formula & method & d$_{min}$(I–Zr), adsorbate I to surface Zr [Å] & d$_{min}$(I–Si), adsorbate I to surface Si [Å] & intra-adsorbate C–H bond length [Å] & intra-adsorbate C–I bond length [Å] \\
\hline
CH$_3$I adsorbed at the Si-terminated ZrSi$_2$(021) surface, indexed with c < a < b & rev-vdW-DF2 & 3.01 & 3.13 & 1.09 & 2.22 \\